{"compound": "Sb2O3", "space_group": "Iba2", "method": "r2SCAN", "mh* along the heaviest direction [m0]": 1.46, "separation ΔE between the top valence band and the next lower band at the hole band edge [eV]": 0.58, "smallest splitting between the lowest and next conduction bands near the conduction band minimum [eV]": 0.94, "closest approach in energy of the top valence band to the next lower band around the VBM [eV]": 0.48, "max(⟨me*⟩, ⟨mh*⟩) [m0]": 1.20, "average effective mass m* of the heavier charge carrier relative to that of the lighter one": 2.06}
{"compound": "rock-salt barium selenide", "space_group": "Fm-3m, #225", "method": "r2SCAN+rVV10", "mh* along the heaviest direction [m0]": 0.78, "separation ΔE between the top valence band and the next lower band at the hole band edge [eV]": 0.00, "smallest splitting between the lowest and next conduction bands near the conduction band minimum [eV]": 3.38, "closest approach in energy of the top valence band to the next lower band around the VBM [eV]": 0.00}
{"compound": "scandium iodide", "space_group": "P6_3/mmc, #194", "method": "r2SCAN+rVV10", "mh* along the heaviest direction [m0]": 7.38, "separation ΔE between the top valence band and the next lower band at the hole band edge [eV]": 0.81, "smallest splitting between the lowest and next conduction bands near the conduction band minimum [eV]": 0.07, "closest approach in energy of the top valence band to the next lower band around the VBM [eV]": 0.18}
{"compound": "ilmenite-type TiSnO3", "space_group": "R-3, #148", "method": "r2SCAN+rVV10", "mh* along the heaviest direction [m0]": 0.66, "separation ΔE between the top valence band and the next lower band at the hole band edge [eV]": 2.55, "smallest splitting between the lowest and next conduction bands near the conduction band minimum [eV]": 0.07, "closest approach in energy of the top valence band to the next lower band around the VBM [eV]": 2.44}